Calculated properties

Task: estimate the r²SCAN+D3(BJ) result for Al<sub>3</sub>N<sub>2</sub>P in P3m1.
Answer: electronic DOS in a window of about ±0.4 eV centered on the Fermi energy 0.043 states/eV per atom

Q: What does PBE give for Co<sub>3</sub>Ni<sub>5</sub>B<sub>4</sub> in Amm2 (-1% biaxial strain in the (001) plane)?
A: The electronic DOS in a window of about ±0.4 eV centered on the Fermi energy is 0.881 states/eV per atom, the spin polarisation near the Fermi level is -26.37 %, the maximum spin magnetic moment on a single atom is 0.760 μB, the strain energy is 2.618 meV/atom and the average in-plane stress (tensile positive) is -4.473 GPa.

Task: estimate the r²SCAN result for orthorhombic ditungsten carbide (+1.6% uniaxial strain along [001]).
Answer: electronic DOS in a window of about ±0.4 eV centered on the Fermi energy 0.450 states/eV per atom, strain energy 3.954 meV/atom and uniaxial stress (tension positive) 6.424 GPa

Task: estimate the PBE result for WCoSi in Amm2 (+1.6% uniaxial strain along [010], other dimensions held).
Answer: electronic DOS in a window of about ±0.4 eV centered on the Fermi energy 0.616 states/eV per atom, strain energy 4.031 meV/atom and uniaxial stress (tension positive) 6.532 GPa

Task: estimate the PBEsol result for WTiAl<sub>10</sub> in P312 (-1% uniaxial strain along [0001]) (remark: doubtful).
Answer: electronic DOS in a window of about ±0.4 eV centered on the Fermi energy 0.471 states/eV per atom

Task: estimate the PBEsol result for Ti<sub>5</sub>NbC<sub>3</sub>N<sub>3</sub> in P3m1 (-3% uniaxial strain along [1-100]).
Answer: electronic DOS in a window of about ±0.4 eV centered on the Fermi energy 0.324 states/eV per atom

Task: estimate the PBEsol result for YInSnMoS<sub>8</sub> in I-4m2 (at 3 GPa) (remark: doubtful).
Answer: electronic DOS in a window of about ±0.4 eV centered on the Fermi energy 0.164 states/eV per atom

Task: estimate the TPSS result for LiSr3IrO6 in R-3c.
Answer: electronic DOS in a window of about ±0.4 eV centered on the Fermi energy 0.355 states/eV per atom, spin polarisation near the Fermi level -63.34 % and maximum spin magnetic moment on a single atom 1.101 μB

Task: estimate the SCAN result for HfMo2N3 in P-6m2.
Answer: electronic DOS in a window of about ±0.4 eV centered on the Fermi energy 0.394 states/eV per atom

Task: estimate the PBE+D3 result for Sn6C5 in C2/m (+2.25% shear strain between [010] and [001]).
Answer: electronic DOS in a window of about ±0.4 eV centered on the Fermi energy 0.307 states/eV per atom, strain energy 1.472 meV/atom and σ<sub>shear</sub> 1.319 GPa

Q: What does PBEsol give for MoSi2C3 in P3m1?
A: The electronic DOS in a window of about ±0.4 eV centered on the Fermi energy is 0.307 states/eV per atom.

Task: estimate the rev-vdW-DF2 result for Ta5Pt3Si8 in Pm.
Answer: electronic DOS in a window of about ±0.4 eV centered on the Fermi energy 0.397 states/eV per atom